DFT results

crystal, space group, system, functional, E_strain [meV atom⁻¹], average of the two in-plane principal stresses (tension taken as positive) [GPa]
cubic spinel CdIn2O4, -, biaxially strained by +1% in the (110) plane, DFT-r2SCAN, 1.935, 2.231
MgCdZn2S4, P-42m, biaxially strained by -1% in the (001) plane, PET-OMAD-S (machine-learned potential), 0.919, -0.697